First-principles data

According to DFT-r2SCAN, AgAc₄O₇ (C2/m, No. 12) has a volume-normalized absorption cross section of a small nanosphere in water (400–700 nm) of 3.2 μm²/μm³ and a volume-normalized absorption cross section of a small nanosphere in water (700–1350 nm) of 9.7 μm²/μm³.